Simulation summary

0.25 ML O(fcc)/Ir(111)-(2×2), F atom (bonded to C; one of 2 alike) of intact adsorbed CF2, θ = 0.98 nm⁻² | r²SCAN+rVV10 (remark: at best metastable, as a reacted form is lower) | fluorine–carbon bond length 1.31 Å | vertical offset Δz from the highest non-H atom of the pre-adsorption surface 1.6 Å
few-layer MoS<sub>2</sub> (N = 3) in the AbA CaC AbA configuration, registry given bottom first, anions in caps, symmetric dual-gate FET doping, electronic T = 300 K, frozen ions, top-minus-bottom vacuum offset with both sides extrapolated to the slab center (halfway between the outermost atoms) | rev-vdW-DF2 (remark: the same calculation in r2SCAN+rVV10 missed its lab check) | ΔV at n<sub>e</sub> = 3×10¹³ cm⁻² 0.0 mV
pristine TiN(100), tricarbonyl(cycloheptatriene)molybdenum adsorbed on a full inhibitor layer of butanethiol (bound by BuSH → C4H9S* + ½ H2; 5.6 per nm²), lateral cell area 1.78 nm², under 10 Pa of gas | transition-state theory on r²SCAN+rVV10 (remark: not checked against measurements; its electronic state is in doubt; the reference layer relaxed to a lower form; with estimated vibrations) | log10 of the equilibrium fractional coverage of the molecular (non-dissociated) precursor state at 250 °C, ignoring its reactions -10.5
bare Co(0001), ordered monolayer of the sulfonic acid C4H10O3S (R-SO3H → RSO3* + ½ H2, R = butyl), 3.17 molecules per nm², 1 per cell | rev-vdW-DF2 (remark: not checked against measurements) | per-molecule reaction energy ΔE<sub>r</sub> (from the uncoated surface and gaseous reactant, ΔE<sub>r</sub> < 0 favorable) -1.57 eV | reaction energy per unit area relative to the uncoated surface and gas-phase molecules (negative = favorable) -5.0 eV/nm² | surface work function prior to functionalisation 5.23 eV
bare W(110) surface, reaction HfCp(NMe2)3 → C11H22HfN3* + H* (by C-H scission; HfCp(NMe2)3 = (cyclopentadienyl)tris(dimethylamido)hafnium) at a full inhibitor layer of acetylacetone (enol) (bound by Hacac → C5H7O2* + ½ H2; 2.7 per nm²), less one molecule per cell,, lateral cell area 1.48 nm², under 10 Pa of gas | transition-state theory on r²SCAN+rVV10 (remark: not checked against measurements; with estimated vibrations) | activation energy for reaction out of the adsorbed state from the Arrhenius equation at 250 °C 1.18 eV | log10 A (s⁻¹), reaction from the adsorbed state, 250 °C 13.1 | log10 of the surface reaction rate constant relative to the adsorbed state, k in s⁻¹, T = 250 °C 1.7 | log10 k<sub>r</sub> (reverse reaction, k<sub>r</sub> in s⁻¹) at 250 °C 2.1 | log10 of the reactive uptake coefficient at 250 °C -0.4
Na–Re pair (neutral atoms, isolated), classical trajectories on the repulsive branch of the lowest potential curve found, at the stated c.m. energy | scalar-relativistic MP2 (remark: not checked against measurements; less sure, as one determinant describes the pair poorly) | σ<sub>MT</sub>(E = 100 eV) 3.62 Å² | σ<sub>MT</sub>(E = 300 eV) 2.13 Å² | σ<sub>MT</sub>(E = 1000 eV) 1.10 Å² | σ<sub>MT</sub>(E = 3000 eV) 0.552 Å²
bare monoclinic ZrO2(-111), reaction HfCl4 → HfCl3* + Cl* (dissociative adsorption), 1.33 nm² cell | RPBE//r²SCAN+rVV10 (remark: not checked against measurements) | reactant adsorption energy (negative if bound) -1.01 eV | ΔE<sub>rxn</sub> from the separated reactants to the product -0.90 eV | reaction energy ΔE, separated reactants → product, at the most favorable site found -1.04 eV
TaSi2 (P6222), Cu on Si's site | r²SCAN + defect scattering theory (remark: not checked against measurements) | orientationally averaged specific residual resistivity (dilute limit) 29.9 μΩ cm per at.% | a-axis residual resistivity per atomic percent in the dilute limit 35.1 μΩ cm per at.% | residual resistivity increase per at.% of defects along [001], dilute limit 19.4 μΩ cm per at.%
gas-phase silylation Ru(C2H5)Cp(CO)2 + SiHCl3 → Ru(SiCl3)Cp(CO)2 + C2H6 | r²SCAN-D4//ωB97X-D3(BJ) (remark: not checked against measurements; part of the path wasn't followed, so the barrier may be higher) | Δ‡H at 298 K (singlet PES, referenced to separated reactants) 140.0 kJ mol⁻¹
reactant complex of the gas-phase ligand exchange Ir(acac)(CO)2 + AlH3 → IrH(CO)2 + AlH2(acac), singlet; acac: acetylacetonate | ωB97X-D3(BJ) | S − ΣS(free reactants) at 298 K, 1 bar -140.6 J/(mol K) | Hirshfeld charge of the first reactant fragment 0.31 e
alpha-Al2O3 (R-3c), N on O's site next to a vacancy of Al, charge -3, spin 1/2, about C1 symmetry, nucleus: O with 4 Al at 1.83 to 1.97 Å, 2.67 Å from the atom with the most spin | DD-PBE0 on HSE06 geometries | a<sub>iso</sub>(¹⁷O) -8.97 MHz | ¹⁷O axial hyperfine parameter b with A∥ = a + 2b -2.84 MHz | nuclear quadrupole coupling constant of ¹⁷O 2.19 MHz | local spin population from Voronoi analysis 0.016 electrons
amorphous mixed oxide of indium, gallium and zinc in the atomic proportions 2:1:3, O atom (bonded to 2 In and 2 Zn; 2.65 Å from the defect) at an O vacancy (charge 0; the missing O was bonded to 1 In, 2 Ga and 1 Zn; nearest metals Ga at 1.5 Å, In at 1.9 Å, Zn at 2.0 Å, Ga at 2.4 Å and In at 3.2 Å) | LAK on r²SCAN geometries (remark: such values missed their lab check; a learned potential made the glass) | NQCC C_Q for ¹⁷O 3.12 MHz